| compound | case | method | remark | result |
|---|---|---|---|---|
| zinc-blende gallium arsenide | Cu-for-Ga substitution neighboring an O-for-As substitution, charge -1, atom: Cu with 3 As at 2.30 Å, part of the defect | PBEsol ΔSCF on r²SCAN geometries | such values missed their lab check, which had only other elements; one k-point can split like atoms by about 0.3 eV | Cu 2p BE shift referenced to the copper-on-gallium defect with charge -2 0.32 eV |
| cuprite cuprous oxide | Cl-for-O substitution neighboring a Cl-for-O substitution, charge 0, atom: Cu with 1 O at 2.03 Å, 1 Cl at 2.22 Å and 4 Cu at 2.41 to 2.49 Å, part of the defect | HSE06 ΔSCF on r²SCAN geometries | such values missed their lab check, which had only other elements | ΔEB(Cu 2p) relative to the perfect crystal 0.16 eV |